compound; symmetry; system; functional; remark; ΔE_sub [eV]
tetragonal Mo3B2; P4/mbm, #127; Cr at the Mo position (CrMo) (12-fold site), 1 out of 18; PET-OMat-S (machine-learned potential); -; -0.25
Nb6C3N; R3; B substituting for C (site 1 of 3), 1 in 12; PET-MAD-S 1.6 (machine-learned potential); -; 0.35
tetragonal ordered Ga1.5Al1.5N2P; P-4m2, #115; C at the P position (CP), 1 out of 8; GGA-PBEsol; -; 0.61
monoclinic CoCa2C2N2; C2/c, #15; Mn at the Co position (MnCo), 1 out of 4; PET-OMat-S (machine-learned potential); -; -0.36
tetragonal ZrS; P4/nmm, #129; La at the Zr position (LaZr), 1 out of 16; r2SCAN+SOC; -; -0.53
L12 Rh3Ta; -; Pt at the Ta position (PtTa), 1 out of 8; optB88-vdW; doubtful: it includes the strain energy of another functional's geometry; 2.89
B-type Sc2O3; C2/m; Sn substituting for Sc (site 3 of 3), 1 in 12; HSE06; -; 7.69
Ba2Ag2Se3; P-1; Pb substituting for Ag (site 2 of 2), 1 in 8; HSE06; -; 1.30
monoclinic In9Mg2Sr3; C2/m, #12; Si at the In position (SiIn) (8-fold site), 1 out of 18; SevenNet-0 (machine-learned potential); -; 0.65
tetragonal NiY5Se4; I4/m, #87; Br at the Se position (BrSe), 1 out of 12; r²SCAN; -; 1.17
tetragonal SnAg2Mg; P4/mmm, #123; Al at the Sn position (AlSn), 1 out of 8; GGA-PBEsol; -; 0.09
tetragonal GaCuBr4; I-4, #82; Cl at the Br position (ClBr), 1 out of 20; r2SCAN+rVV10; doubtful: it includes the strain energy of another functional's geometry; -0.26